Calculated properties

C2H6N10S2 (P-1), -1% biaxial strain in the (001) plane by rVV10 → cell volume per atom 10.5 Å³/atom
CaFeSi₂O₆ (C2/c), opposite spins on successive (001) layers by GGA-PBEsol → largest atomic spin magnetic moment 3.330 Bohr magnetons
C₁₆H₂₈N₂S₂Zn (C2) by BEEF-vdW → hole effective mass (harmonic mean over directions) 3.370 m_e
Zn2Cd2S2SeTe (Aem2) by Stillinger-Weber (force field) → cell volume per atom 25.1 Å³/atom
TiNiGe4 (F222) by GGA-PBEsol → cell volume per atom 15.2 Å³/atom
SbNiF₆ (R-3), under 4.5 GPa pressure by r²SCAN → net spin moment 0.14 μB/atom
TiFe₂Zn (P4/mmm), at the lattice parameters of TiFe₂Cd by r²SCAN (remark: doubtful) → net spin moment 0.97 μB/atom
Ga₂Al₄As₅P (P3m1) by GFN1-xTB (tight binding) → bulk modulus K 65 GPa